Computed values

| Crystal | System | Functional | Remark | Ionization energy from the bulk VBM averaged over both surfaces [eV] |
|---|---|---|---|---|
| M-phase (P21/c) Hf0.5Zr0.5O2 (010) film with 6 layers of metal ions and vacuum on both sides | alternating Hf/Zr planes, 1 extra O in peroxide form per face per 27 Å² cell | r2SCAN+rVV10 | the same calculation in HSE06 missed its lab check; the k-mesh can miss a band edge | 8.12 |
| M-phase (P21/c) HfO2 (110) film with 8 layers of metal ions and vacuum on both sides | after adsorption of 2 H2O per 38 Å² on each of the two surfaces | one-shot HSE06 on r2SCAN+rVV10 orbitals and geometries | this method missed its lab check; sensitive to the arrangement of H; the k-mesh can miss a band edge | 6.47 |
| a free-standing (011) film of 8 cation layers cut from monoclinic (P21/c) ZrO2 | at +1.5% biaxial strain, bare | one-shot HSE06 on r2SCAN+rVV10 orbitals and geometries | this method missed its lab check; the k-mesh can miss a band edge | 6.89 |